Simulation summary

a single palladium atom substituted into the ruthenium lattice 4.2 Å beneath the (0001) face was studied in rev-vdW-DF2, where its Pd height above the topmost atoms of the clean surface equals -4.20 Å, its off-site relaxation distance of palladium equals 0.01 Å, its minimum Pd–Ru interatomic distance equals 2.68 Å, its partial charge on Pd from Bader analysis equals -0.28 e and its maximum host-atom displacement Δr_max equals 0.03 Å.

Pd in place of one Ti atom 1.0 Å below the Si-terminated C54-TiSi2(111) surface (axes a < b < c) was studied in rev-vdW-DF2 (remark: the clean surface is partly reconstructed), where its Pd height above the topmost atoms of the clean surface equals -1.16 Å, its off-site relaxation distance of palladium equals 0.21 Å, its minimum Pd–Si interatomic distance equals 2.47 Å, its partial charge on Pd from Bader analysis equals -0.75 e and its maximum host-atom displacement Δr_max equals 0.21 Å.

Pd in place of one Mo atom 2.1 Å below the Mo(110) surface was studied in rev-vdW-DF2, where its Pd height above the topmost atoms of the clean surface equals -2.18 Å, its off-site relaxation distance of palladium equals 0.05 Å, its minimum Pd–Mo interatomic distance equals 2.74 Å, its partial charge on Pd from Bader analysis equals -0.78 e and its maximum host-atom displacement Δr_max equals 0.13 Å.

Within rev-vdW-DF2, Pd in place of one Al atom 2.5 Å below the Al/Sc-terminated Al3Sc(111) surface is found to have a Pd height above the topmost atoms of the clean surface of -2.54 Å, an off-site relaxation distance of palladium of 0.08 Å, a minimum Pd–Al interatomic distance of 2.81 Å, a minimum Pd–Sc interatomic distance of 2.93 Å, a partial charge on Pd from Bader analysis of -1.68 e and a maximum host-atom displacement Δr_max of 0.13 Å.